Simulation summary

- LiSiON (#29), ion: Li, by: vacancy, directions: 1: a search for hops corrected in HSE06 (with a learned potential, which alone relaxed some or all structures) V_Li hopping barrier E_mig for the easiest percolating pathway at the HSE06 level 0.14 eV